Formula; Case; Method; Quadrupole coupling eQVzz/h of ⁶⁷Zn [MHz]; Net spin on the atom (in its Voronoi cell) [electrons]
B4 ZnO; vacancy-F pair (v(Zn)–F(O)), charge 0, spin 1/2, about C1 symmetry, nucleus: Zn with 4 O at 1.94 to 2.00 Å, 2.0 Å from the atom with the most spin, the higher in isotropic coupling's size of 2 such; PBEsol on HSE06 geometries; 10.9; 0.013